{"formula": "loss of one H atom from adsorbed CH3C(C)C(C)CH2 to the Ru(0001) surface, leaving CH2C(C)C(C)CH2* and H*", "xc": "rev-vdW-DF2", "C-H separation at the saddle point for the dissociating bond [Å]": 1.45, "transition-state imaginary-mode wavenumber with immobile slab atoms, sign dropped [cm⁻¹]": 680, "total net Bader charge of the adsorbed species in the TS geometry [e]": -1.08, "ZPVE correction to the forward barrier height [eV]": -0.16}